Calculated properties

reaction Ru(PhEt)(chd)* → Ru(cyclo[CH2CHCHCHCHCH])(PhEt)* + H* on Ru(0001) precovered with 3.8 NH per nm², 1.59 nm² cell, PhEt: ethylbenzene, chd: 1,3-cyclohexadiene / harmonic transition-state theory on r2SCAN+rVV10//rev-vdW-DF2 (remark: the same calculation in rev-vdW-DF2 missed its lab check on clean surfaces' barriers; any barrier to entering the layer is left out; may be too fast, as any rise to the separated fragments isn't counted) / log10(reaction probability per collision from the gas) at 300 °C, site blocking by the layer ignored: -0.1
N2H4* → 2 NH2* on Br-precovered Mo(110) (6.2 Br/nm²), cell cross-section 1.12 nm^2 / harmonic transition-state theory on optB88-vdW//rev-vdW-DF2 (remark: the same calculation in rev-vdW-DF2 missed its lab check on clean surfaces' barriers; any barrier to entering the layer is left out) / log10(reaction probability per collision from the gas) at 300 °C, site blocking by the layer ignored: 0.0